DFT (PBEsol) predicts that random vacancies on the Y sublattice of YAl (Cmcm) (c = 6.2/100 per lattice site, or 12% relative to Y sites only) (remark: even the perfect host changes shape in PBEsol, so it may not keep this structure; the lattice partly rebuilt itself on relaxing; a cell changed shape, which a film might not allow) has a d$_{min}$(Y–Y) of 2.87 Å, a minimum interatomic distance r$_{min}$ for Y-Al pairs of 2.85 Å and a d$_{min}$(Al–Al) of 2.55 Å.